DFT results

crystal  space group  system  method  remark  result
CuSnO2  P4mm, no. 99  In_Cu, 1 in 8  MACE-MPA-0 (machine-learned potential)  doubtful: it includes the strain energy of another functional's geometry  substitution energy E_sub -1.62 eV
AlGa3In2P6  Cm, no. 8  -  r2SCANh  -  calculated largest energy gap near the Fermi level 1.850 eV; calculated gap between the highest occupied and lowest unoccupied levels 1.850 eV
MoNbCN  P3m1, no. 156  V_Mo (q = 0), 36-atom cell, from the pure elements  PBE  -  defect formation energy 2.77 eV
dititanium carbide(11-20) slab  R-3m, no. 166  4.6 Å film  PBE  -  E_vac − E_F 3.26 eV